trigonal Al₃As₂Sb [P3m1, No. 156] (-0.5% biaxial strain in the (0001) plane) was studied in r2SCAN meta-GGA, where its m_e* equals 0.21 m0.
Within r²SCAN+D3(BJ), monoclinic H₄SnN₂F₂ [C2/m, No. 12] (+1.5% shear strain between [001] and [010]) is found to have a m_e* of 0.41 m0.
BrF3 [Cmc21] (-0.5% biaxial strain in the (001) plane) was studied in PBE+D3, where its m_e* equals 1.47 m0.
monoclinic Li₂LaBiS₄ [C2/m, No. 12] was studied in vdW-DF, where its m_e* equals 0.50 m0.